First-principles data

At the r2SCAN+rVV10 level, MoCl5 on clean Pt(111) (not dissociated, surface concentration 0.94E14 cm-2) shows a shortest Mo(adsorbate)-Pt(surface) bond length of 2.50 Å, a shortest Cl(adsorbate)-Pt(surface) bond length of 2.38 Å and a largest adsorption-induced change in Mo-Cl bond length of 0.313 Å.